Sc<sub>2</sub>SnO<sub>2</sub> in I4/mmm; r²SCAN; elastic constant C33 127.1 GPa; elastic constant C44 11.22 GPa; Poisson's ratio (Hill average) 0.326
W<sub>2</sub>MoN<sub>3</sub> in P-6m2; GGA-PBEsol; elastic constant C33 732.5 GPa; elastic constant C44 112.9 GPa; Poisson's ratio (Hill average) 0.310; longitudinal speed of sound in a polycrystal 6.672 km/s; transverse speed of sound in a polycrystal 3.502 km/s; elastic Debye temperature 540.6 K
TaSn<sub>2</sub>PtSe<sub>8</sub> in P3m1; rVV10; elastic constant C33 37.66 GPa; elastic constant C44 11.24 GPa; Poisson's ratio (Hill average) 0.278
ScMo<sub>2</sub>Al<sub>4</sub> in I4/mmm; GGA-PBEsol; elastic constant C33 313.4 GPa; elastic constant C44 78.45 GPa; Poisson's ratio (Hill average) 0.239; longitudinal speed of sound in a polycrystal 7.269 km/s; transverse speed of sound in a polycrystal 4.258 km/s; elastic Debye temperature 554.4 K
Cu<sub>5</sub>Al<sub>4</sub> in I4/mmm; GGA-PBEsol; elastic constant C33 190.8 GPa; elastic constant C44 44.24 GPa; Poisson's ratio (Hill average) 0.364; longitudinal speed of sound in a polycrystal 5.437 km/s; transverse speed of sound in a polycrystal 2.516 km/s; elastic Debye temperature 360.5 K
W4Mo3 in R3m; GGA-PBEsol; elastic constant C33 484.8 GPa; elastic constant C44 157.4 GPa; Poisson's ratio (Hill average) 0.293; longitudinal speed of sound in a polycrystal 5.661 km/s; transverse speed of sound in a polycrystal 3.060 km/s; elastic Debye temperature 407.5 K
Ag<sub>3</sub>Cu<sub>2</sub> in I4/mmm; GGA-PBEsol; elastic constant C33 148.2 GPa; elastic constant C44 63.31 GPa; Poisson's ratio (Hill average) 0.368; longitudinal speed of sound in a polycrystal 4.241 km/s; transverse speed of sound in a polycrystal 1.937 km/s; elastic Debye temperature 266.3 K
Zr3Ti3CoS2 in P-62m; GGA-PBEsol; elastic constant C33 248.2 GPa; elastic constant C44 103.3 GPa; highest zone-centre vibration of the computed cell 305.3 cm⁻¹; Poisson's ratio (Hill average) 0.269; longitudinal speed of sound in a polycrystal 6.483 km/s; transverse speed of sound in a polycrystal 3.643 km/s